DFT results

a-SiO2 terminated by OH at an areal density of 4.1 nm⁻², band of the O-H stretch of hydrogen-bonded OH bonded to Si (the lower in wavenumber of 2 such; one mode per cell) at the reacting site before the step O-H* + SiMe3(NC4H8) → O-SiMe2(NC4H8)* + CH4, 1.5 nm² cell by DFT (PBEsol) (remark: such values missed their lab check in r2SCAN+rVV10; one small patch, and a learned potential made the glass) → harmonic vibrational wavenumber ν̃ 3269 cm^-1
2H-tungsten diselenide, substitutional P impurity at the Se site complexed with a W vacancy defect, 2H polytype, at the measured lattice, charge -1, Cs symmetry, local vibrational mode: the highest of 2 by DFT (PBEsol) (remark: the ground state's spin is unsure) → ω_harm 389 cm^-1
bare ruthenium (0001) substrate, band of the Ru-F stretch of F bonded to Ru and W (mixed with the skeletal bend at W bonded to five F and three Ru; one mode per cell) at the reacting site after the step WF6 → WF5* + F*, 1.0 nm² cell by r2SCAN+rVV10 (remark: such values missed their lab check in r2SCAN+rVV10; the product may have lower forms) → harmonic vibrational wavenumber ν̃ 321 cm^-1
hydroxylated α-Al2O3(0001) surface with 15.3 bridging OH groups per nm², band of the antisymmetric Al-C stretch of CH3 bonded to Al (mixed with the rock of CH3 bonded to Al; the higher in wavenumber of 2 such; 2 modes per cell) at the reacting site after the step O-SiMe3* + Al2Me6 → O-Al2Me5* + SiMe4 (earlier: SiMe3(NMe2) binds at O-H and loses NMe2 as HNMe2), 1.4 nm² cell by DFT (PBEsol) (remark: such values missed their lab check in r2SCAN+rVV10; the product may have lower forms) → intensity-weighted band centre (harmonic) 631 cm^-1
Ir(111), with a quarter layer of O in fcc hollows (2×2), band of the rock of CH3 bonded to C (mixed with the C-C stretch of CH3 bonded to C; one mode per cell) at the reacting site after the step Ru(EtCp)2 → C14H17Ru* + H* (Ru(EtCp)2 dissociates at a C-H bond of an ethyl's CH3), 1.0 nm² cell by r2SCAN+rVV10 (remark: such values missed their lab check in r2SCAN+rVV10; the product may have lower forms) → harmonic vibrational wavenumber ν̃ 1082 cm^-1
amorphous InGaZnO4 with 6.9 OH per nm², band of the Ga-O stretch of O bonded to Ga and Si (mixed with the symmetric Si-C stretch of CH3 bonded to Si; Si-O stretch of O bonded to Ga and Si; one mode per cell) at the reacting site before the step O-H* + O-SiMe2(NMe2)* → (O)2SiMe2* + HNMe2 (earlier: SiMe2(NMe2)2 binds at O-H and loses NMe2 as HNMe2), 1.2 nm² cell by r2SCAN+rVV10 (remark: such values missed their lab check in r2SCAN+rVV10; one small patch, and a learned potential made the glass) → harmonic vibrational wavenumber ν̃ 521 cm^-1, ω_harm (D in place of H) 491 cm^-1
bare rhodium (111) substrate, band of the symmetric Ti-Cl stretch of Cl bonded to Rh and Ti (one mode per cell) at the reacting site before the step TiCl3* → TiCl2* + Cl* (earlier: TiCl4 dissociates at its bond to Cl), 1.0 nm² cell by r2SCAN+rVV10 (remark: such values missed their lab check in r2SCAN+rVV10) → harmonic vibrational wavenumber ν̃ 323 cm^-1
gallium arsenide, substitutional Si impurity at the As site complexed with Li in an interstitial position, charge 0, C3v symmetry, local vibrational mode: the 2nd highest of 4, shared by the defect's Si and Li, 2-fold degenerate by HSE06 at r2SCAN's lattice → ω_harm (64-site cell, 1 k-point) 370 cm^-1
monoclinic zirconia, substitutional N impurity at the O site complexed with a substitutional Sc impurity at the Zr site, charge +1, at a 3-fold site of O, C1 symmetry, local vibrational mode: the only one, mainly a stretch of O-N by HSE06 at r2SCAN's lattice (remark: its lab check passed, but had no case like this) → ω_harm 1052 cm^-1
clean Ge(001)-2×1, band of the scissor of PH2 bonded to Ge (one mode per cell) at the reacting site after the step PH3(g) → PH2* + H* (at the two atoms of one dimer (bare Ge and bare Ge)), 2.6 nm² cell by DFT (PBEsol) (remark: the product may have lower forms) → harmonic vibrational wavenumber ν̃ 1028 cm^-1
4H-silicon carbide, substitutional S impurity at the Si site, 4H polytype, charge +2, C3v symmetry, local vibrational mode: the 2nd highest of 3, mostly of atoms other than the defect's S, 2-fold degenerate, in a phonon gap by PBEsol at r2SCAN's lattice (remark: its lab check passed, but had no case like this) → ω_harm 693 cm^-1
OH-covered monoclinic HfO2(-111) (2.3 terminal OH nm⁻², 2.3 bridging OH nm⁻²), loss peak (mostly the O-H stretch of OH bonded to Hf) in the infrared difference spectrum (after less before, reacting groups only, field normal to the surface, 20 cm-1 line width) of the step O-H* + AlEt3 → O-AlEt2* + C2H6, 1.3 nm² cell by r2SCAN+rVV10 (remark: such values missed their lab check in r2SCAN+rVV10; the product may have lower forms) → harmonic vibrational wavenumber ν̃ 3811 cm^-1
wurtzite GaN (space group P63mc), B on Ga's site next to Cd on Ga's site, charge -1, C1 symmetry, local vibrational mode: the 7th highest of 7, in a phonon gap by r2SCAN meta-GGA (remark: its lab check passed, but had no case like this) → ω_harm 443 cm^-1, harmonic LVM frequency for ¹⁰B instead of ¹¹B at the defect B site 447 cm^-1
Si0.5Ge0.5(100)-(2×1), with one H on each dimer atom, band of the antisymmetric C-H stretch of CH3 bonded to N (mixed with the antisymmetric C-H stretch of CH3 bonded to C; the higher in wavenumber of 2 such; one mode per cell) at the reacting site after the step Si-H* + Hf(NEtMe)4 → Si-Hf(NEtMe)3* + HNEtMe, 1.2 nm² cell by rev-vdW-DF2 (remark: one random arrangement of the alloy; the product may have lower forms) → harmonic vibrational wavenumber ν̃ 3007 cm^-1
cubic Y2O3 (space group Ia-3), Si on Y's site, charge +2, C1 but nearly C2 symmetry, local vibrational mode: the 3rd highest of 4 by r2SCAN meta-GGA (remark: its lab check passed, but had no case like this) → ω_harm 766 cm^-1, ω_harm (defect ²⁸Si → ³⁰Si) 756 cm^-1, harmonic wavenumber after ¹⁶O → ¹⁸O isotopic substitution of one oxygen atom 1.69 Å from the defect's silicon 749 cm^-1
fluorite calcium fluoride, H in an interstitial position complexed with H in an interstitial position, charge 0, D3d symmetry, local vibrational mode: the highest of 3, mainly a stretch of H-H by PBEsol at r2SCAN's lattice → ω_harm 4279 cm^-1
NH2/NH-terminated β-Si3N4(0001) (6.0 NH2 nm⁻², 6.0 NH nm⁻²), band of the scissor of NH2 bonded to Hf and Si (3 modes per cell) at the reacting site before the step N-HfCl3* + N2H4 → N-HfCl2(NHNH2)* + HCl (earlier: HfCl4 binds at N-H and loses Cl as HCl), 1.5 nm² cell by rev-vdW-DF2 (remark: such values missed their lab check in r2SCAN+rVV10) → intensity-weighted band centre (harmonic) 1521 cm^-1
bare copper (110) substrate, band of the Mo-Cl stretch of Cl bonded to Cu and Mo (one mode per cell) at the reacting site after the step MoO2Cl2 → MoO2Cl* + Cl*, 1.1 nm² cell by r2SCAN+rVV10 (remark: such values missed their lab check in r2SCAN+rVV10; the product may have lower forms) → harmonic vibrational wavenumber ν̃ 331 cm^-1
bare tungsten (110) substrate, band of the W-C stretch of CH bonded to two C and W (mixed with the symmetric W-C stretch of CH bonded to two C and two W; C-C stretch of CH bonded to two C and W; the lower in wavenumber of 2 such; one mode per cell) at the reacting site after the step RuCp2 → Ru(C5H5)* + C5H5*, 1.1 nm² cell by DFT (PBEsol) (remark: such values missed their lab check in r2SCAN+rVV10; the product may have lower forms) → harmonic vibrational wavenumber ν̃ 373 cm^-1
bare (0001) surface of hexagonal La2O3, band of the Si-O stretch of O bonded to three La and Si (mixed with the symmetric N-C stretch of CH3 bonded to N; the higher in wavenumber of 2 such; one mode per cell) at the reacting site after the step SiMe3(NMe2) → SiMe3* + NMe2*, 1.2 nm² cell by DFT (PBEsol) (remark: such values missed their lab check in r2SCAN+rVV10; the product may have lower forms) → harmonic vibrational wavenumber ν̃ 871 cm^-1
aluminum arsenide, substitutional Si impurity at the Al site complexed with H in an interstitial position, charge 0, C3v symmetry, local vibrational mode: the highest of 2, mainly a stretch of Si-H by HSE06 at r2SCAN's lattice → ω_harm (64-site cell, 1 k-point) 1780 cm^-1
clean (2 × 1) Si(001) surface, band of the Ge-H stretch of GeH bonded to Ge and two Si (one mode per cell) at the reacting site after the step SiHCl3(g) → SiCl3* + H* (at the two atoms of one dimer (bare Ge and bare Ge)), 2.4 nm² cell by rev-vdW-DF2 (remark: the product may have lower forms) → harmonic vibrational wavenumber ν̃ 1981 cm^-1
AlN(10-10) with 1 ML NH2 atop surface Al and 1 ML H atop surface N (one per site), band of the Al-N stretch of NH2 bonded to Al (mixed with the rock of NH2 bonded to Al; motion of the slab's own bonds; 4 modes per cell) at the reacting site before the step N-H* + Hf(NEtMe)4 → N-Hf(NEtMe)3* + HNEtMe, 0.9 nm² cell by rev-vdW-DF2 → intensity-weighted band centre (harmonic) 713 cm^-1